Calculated properties

Co2AsPS2 in Pm by PET-OMat-S (machine-learned potential) → mixing energy relative to CoPS and CoAsS in the Pmn21 structure 11.73 meV per atom